Compound, Space group, Case, Functional, Remark, Result, measured
Al2PSb, R3m, -, PBEsol, -, calculated largest energy gap near the Fermi level 0.406 eV; calculated energy of the lowest unoccupied state relative to the highest occupied state 0.406 eV, -
NaBiTe2 (11-20), "R-3m, no. 166", 4.5 Å film, SevenNet-l3i5 (machine-learned potential), -, surface formation energy 0.16 J/m2, -
L10 MnGa (110), "P4/mmm, no. 123", 11.3 Å film, PBE, doubtful: it includes the strain energy of another functional's geometry, surface formation energy 1.35 J/m2, -
AgCuClBr (11-20), "P3m1, no. 156", 7.9 Å film, PBEsol, -, average nearest-neighbour interatomic distance 2.355 Å; film thickness (nucleus to nucleus) 6.451 Å; shortest nearest-neighbor distance 2.250 Å, -
GeSi3, "R3m, no. 160", "neutral Si-on-Ge antisite, 28-atom cell", GFN1-xTB (tight binding), -, calculated largest energy gap near the Fermi level 0.366 eV; calculated energy of the lowest unoccupied state relative to the highest occupied state 0.366 eV, -
YLuB4C4, "P4/m, no. 83", "neutral native C interstitial, 40-atom cell, from the pure elements", r2SCAN, -, formation enthalpy 3.15 eV, -
SnPtTe4, -, "(110)-oriented slab, about 11 Å thick ({100} on the underlying cubic axes), with Zr for the outermost Pt", PBEsol, -, average nearest-neighbour interatomic distance 2.747 Å; out-of-plane distance between the outermost atoms 9.401 Å; nearest-neighbour distance from a substitution site to the rest of the slab 2.762 Å, -
VO2, -, "(100) film, about 11 Å thick, with Se for the outermost O", PW91, -, E_vac − EF 5.14 eV, -
Ga6P2NAs3, "P31m, no. 157", -, PBE, -, ΔHf -0.28 eV atom⁻¹, -
W2Mo, Cmmm, "(010) surface, 9.5 Å film", PBE, -, E_vac − EF 4.03 eV, -
Bi2Sb2Te5Se, -, isolated sheet, HSE06, doubtful, E_vac − E_VBM 5.48 eV, -
iron palladium, "R-3m, no. 166", -, MEAM (force field), -, cell volume per atom 13.7 Å^3/atom, -
InAlO3, "C2/m, no. 12", -, PBE0@PBE, -, calculated direct band gap 5.142 eV, -
NbSSe, "R3m, no. 160", "isolated sheet, 2 layers", PBE+D3(BJ), -, average DOS within approximately ±0.2 eV of the Fermi level 0.874 states/eV per atom, -
hafnium oxide (100), "Pca2_1, no. 29", 10.4 Å film, LDA, -, E_vac − E_VBM 7.41 eV, -
vanadium carbide, -, "(001)-oriented slab, about 8 Å thick, with Zr for the outermost V", rev-vdW-DF2, -, calculated Eg 0.00 eV, -
hcp Fe, P63/mmc, "(0001) surface, 3.8 Å film", rSCAN, doubtful, E_vac − EF 5.22 eV, Fe (Im-3m): work function = 4.31 eV (recommended value for pure surface)
zinc-blende GaP, F-43m, "neutral Ga vacancy, 32-atom cell, Ga-rich", r²SCAN+D3(BJ), -, formation enthalpy 4.88 eV, -
HfNbIr2O8, "C2/m, no. 12", "N at the O position (next to 1 Hf and 2 Ir), 12.5% N", PBE, "doubtful: the average over energy may be far from the value at the Fermi level itself, and can even change the other way", average DOS within approximately ±0.4 eV of the Fermi level 0.227 states/eV per atom, -
Cu3InGa2S3Se3, "P31m, no. 157", -, PBEsol, -, average DOS within approximately ±0.4 eV of the Fermi level 0.258 states/eV per atom; mixing enthalpy with respect to P3m1 CuInSSe and P3m1 CuGaSSe -5.648 meV atom⁻¹, -
Sn4S4Te3Se, "P3m1, no. 156", "isolated sheet, 1 layer", r²SCAN+D3(BJ), doubtful: it includes the strain energy of another functional's geometry, ΔHf -0.25 eV atom⁻¹, -
InGa3Sb4, "P-43m, no. 215", -, LDA, doubtful, Hill-averaged shear modulus GH 17.38 GPa; Hill Young's modulus EH 46.98 GPa; maximum phonon frequency at Γ (simulation cell) 204.8 cm-1; Poisson's ratio (Hill) 0.352; HV (empirical estimate) 2.624 GPa; polycrystalline longitudinal elastic wave velocity vl 3.632 km/s, -
ScHgGaO4 (11-20), "R3m, no. 160", 5.0 Å film, LDA, -, CBM depth below vacuum 4.68 eV, -
MgIn2, C2/m, -, LDA, -, average DOS within approximately ±0.4 eV of the Fermi level 0.395 states/eV per atom, -